First-principles data

compound & space group & case & method & remark & result \\
\hline
magnesium rhodium carbide (Mg$_{2}$Rh$_{6}$C) & Fm$\bar{3}$m & - & SCAN+rVV10 & - & density of states within about 0.2 eV of the Fermi energy 0.638 states/eV per atom \\
Hf-Ta-Ir compound HfTaIr$_{2}$ & Pm & - & WC & - & density of states within about 0.2 eV of the Fermi energy 0.602 states/eV per atom; mean Fermi velocity ⟨v$_{F}$⟩ 3.914 10⁵ m/s \\
Ni-Au-Ag-In compound NiAuAgIn$_{2}$ & P3m1 & - & optB88-vdW & - & density of states within about 0.2 eV of the Fermi energy 0.472 states/eV per atom \\
Hf$_{2}$Ti$_{2}$CN$_{3}$ & P$\bar{3}$m1 & on the lattice of Hf2Zr2CN3 & hybrid DFT (HSE06) & - & density of states within about 0.2 eV of the Fermi energy 0.236 states/eV per atom \\
α-ThSi2-type LaGe$_{2}$ & - & +0.5% uniaxial strain along [001] & LDA+SOC & - & density of states within about 0.2 eV of the Fermi energy 0.391 states/eV per atom \\
Mg-Ta-Pd compound Mg$_{3}$TaPd$_{4}$ & P4/mmm & on the lattice of Mg3HfPd4 & DFT (PBEsol) & - & density of states within about 0.2 eV of the Fermi energy 0.586 states/eV per atom \\
Rh-Au compound RhAu & I4$_{1}$/amd & on the lattice of RhPt & HISS & - & density of states within about 0.2 eV of the Fermi energy 0.349 states/eV per atom; spin polarization P close to the Fermi level -45.84 %; highest spin magnetic moment among all atomic sites 1.281 μB \\
Y-Ru-Al compound YRuAl & P$\bar{6}$m2 & on the lattice of YRuGa & hybrid DFT (HSE06) & - & density of states within about 0.2 eV of the Fermi energy 0.504 states/eV per atom; mean Fermi velocity ⟨v$_{F}$⟩ 6.050 10⁵ m/s \\
Sr2MnSeO6 & I4/m & - & EV93 & not the ground state & density of states within about 0.2 eV of the Fermi energy 0.034 states/eV per atom; spin polarization P close to the Fermi level 78.64 %; highest spin magnetic moment among all atomic sites 2.867 μB \\
Ru3Zn & Pmmm & - & vdW-DF-cx & - & density of states within about 0.2 eV of the Fermi energy 0.981 states/eV per atom; mean Fermi velocity ⟨v$_{F}$⟩ 3.964 10⁵ m/s \\
Ta-Ru-Al compound Ta$_{4}$Ru$_{3}$Al & P4/mmm & - & AM05 & - & density of states within about 0.2 eV of the Fermi energy 0.948 states/eV per atom \\
β-W-type Nb$_{3}$In & - & +0.5% biaxial strain in the (110) plane & hybrid DFT (HSE06) & - & density of states within about 0.2 eV of the Fermi energy 1.215 states/eV per atom; strain energy E$_{s}$ -0.689 meV per atom; average in-plane stress (tensile positive) -0.408 GPa \\
vanadium boride (VB$_{2}$) & R$\bar{3}$m & +1.6% uniaxial strain along [0001], other dimensions held & DFT (PBEsol) & - & density of states within about 0.2 eV of the Fermi energy 0.200 states/eV per atom; strain energy E$_{s}$ 4.073 meV per atom; σ (uniaxial, tension positive) 9.520 GPa \\
L21 AuAgZn$_{2}$ & - & - & optB88-vdW & - & density of states within about 0.2 eV of the Fermi energy 0.237 states/eV per atom; mean Fermi velocity ⟨v$_{F}$⟩ 14.53 10⁵ m/s \\
NiAs-type CoS & P63/mmc & - & DFT (r2SCAN) & - & density of states within about 0.2 eV of the Fermi energy 0.557 states/eV per atom; mean Fermi velocity ⟨v$_{F}$⟩ 3.798 10⁵ m/s \\
aluminum carbide (Al$_{2}$C) & P6$_{3}$/mmc & - & DFT (PBEsol) & - & density of states within about 0.2 eV of the Fermi energy 0.061 states/eV per atom \\
lanthanum iron zinc oxide (La$_{2}$FeZnO$_{6}$) & R$\bar{3}$ & at 5 GPa & DFT (PBEsol) & - & density of states within about 0.2 eV of the Fermi energy 0.543 states/eV per atom; spin polarization P close to the Fermi level -99.99 %; highest spin magnetic moment among all atomic sites 1.622 μB \\
strontium copper germanide (SrCuGe$_{3}$) & I4mm & - & DFT (r2SCAN) & - & density of states within about 0.2 eV of the Fermi energy 0.212 states/eV per atom; free-carrier plasma energy averaged over all directions 5.274 eV; intraband plasma frequency ω$_{p}$ (E ∥ ab) 6.256 eV; ħω_p,c 2.273 eV; product of resistivity and electron mean free path, averaged over directions 19.60 10⁻¹⁶ Ω m²; basal-plane ρλ 14.30 10⁻¹⁶ Ω m² \\
Au-Cu compound AuCu$_{5}$ & P$\bar{6}$2m & - & MS-B86bl & - & density of states within about 0.2 eV of the Fermi energy 0.314 states/eV per atom \\
NbMoSSe3 & P3m1 & - & rVV10 & - & density of states within about 0.2 eV of the Fermi energy 0.496 states/eV per atom; G$_{VRH}$ 25.47 GPa; Young's modulus E in the Hill approximation 65.27 GPa; elastic tensor component C$_{11}$ 151.8 GPa; elastic tensor component C$_{12}$ 48.29 GPa; elastic tensor component C$_{13}$ 13.35 GPa \\
W-Ru-Al compound WRuAl$_{2}$ & Amm2 & on the lattice of WRuIr2 & DFT (PBEsol) & - & density of states within about 0.2 eV of the Fermi energy 0.731 states/eV per atom \\
Sr-Ag-Ga-Sn compound SrAg$_{2}$GaSn & I4mm & on the lattice of SrAg2GaGe & DFT (r2SCAN) & - & density of states within about 0.2 eV of the Fermi energy 0.371 states/eV per atom; free-carrier plasma energy averaged over all directions 5.786 eV; intraband plasma frequency ω$_{p}$ (E ∥ ab) 5.155 eV; ħω_p,c 6.878 eV; product of resistivity and electron mean free path, averaged over directions 13.65 10⁻¹⁶ Ω m²; basal-plane ρλ 15.83 10⁻¹⁶ Ω m² \\
lanthanum platinum palladium phosphide (La$_{2}$PtPdP$_{2}$) & P$\bar{6}$m2 & +2% biaxial strain in the (0001) plane, other dimensions held & DFT (PBEsol) & - & density of states within about 0.2 eV of the Fermi energy 0.306 states/eV per atom; strain energy E$_{s}$ 15.90 meV per atom; average in-plane stress (tensile positive) 5.922 GPa \\
calcium platinum gold phosphide (Ca$_{2}$PtAuP$_{2}$) & P$\bar{6}$m2 & +4.5% biaxial strain in the (001) plane & DFT (r2SCAN) & - & density of states within about 0.2 eV of the Fermi energy 0.219 states/eV per atom; strain energy E$_{s}$ 30.15 meV per atom; average in-plane stress (tensile positive) 5.268 GPa \\